DFT results

crystal  symmetry  system  functional  remark  electron effective mass m* [m_0]
Ba3SrTaNbS9  P3m1  -  GGA-PBEsol  -  0.30
Ba3HfSn2O9  P4/mmm  +0.5% axial strain in the [110] direction  GGA-PBEsol  -  0.25
cubic perovskite KNiF3  -  under uniaxial strain of +2.4% in the [110] direction, other dimensions fixed  PBE+U  doubtful  2.34
CsH2AsO4  P2_1/m  -  mBJ  -  0.84